compound, system, method, remark, core-level C 1s binding-energy shift (relative to C bonded to 3 H and O in gaseous Hf(OMe)4) [eV], initial-state part of the C 1s shift (relative to C bonded to 3 H and O in gaseous Hf(OMe)4) [eV], final-state (screening) part of the C 1s shift (relative to C bonded to 3 H and O in gaseous Hf(OMe)4) [eV]
amorphous SiO2 with 4.1 OH per nm², "C atom (in C2H6HfO2; bonded to 3 H and O; 0.9 Å above the adsorbate-free surface's top heavy atom) of the adsorbed product of the step O-H* + O-Hf(OMe)3* → (O)2Hf(OMe)2* + MeOH (earlier: Hf(OMe)4 monomer binds at O-H and loses OMe as MeOH), coverage 0.69 per nm²", r2SCAN ΔSCF on r2SCAN+rVV10 geometries, "not checked against measurements; one small patch, and a learned potential made the glass; the surface is metastable, as it has a lower form; the product may have lower forms", 0.60, 1.25, -0.65